Computed values

Formula; Space group; Case; Functional; Remark; ⁶⁹Ga isotropic hyperfine coupling [MHz]; ⁶⁹Ga anisotropic hyperfine parameter b (A∥ = a + 2b) [MHz]
wurtzite GaN; #186; Hg atom occupying a Ga lattice site, charge +1, spin 1, about Cs symmetry, nucleus: Ga with 4 N at 1.93 to 1.96 Å, 3.92 Å from the atom with the most spin, mean of 2 alike; PBEsol on HSE06 geometries; the isotropic part lacks core polarization; -13.9; 1.26
beta-Ga2O3; C2/m; Fe on Ga's site next to Mg on Ga's site, charge -1, spin 5/2, on the Ga site with 6 O at a mean 2.00 Å and the Ga site with 6 O at a mean 2.00 Å, about C1 symmetry, nucleus: Ga with 4 O at 1.81 to 1.87 Å, 3.26 Å from the atom with the most spin; PBEsol on HSE06 geometries; the isotropic part lacks core polarization; 15.9; 1.26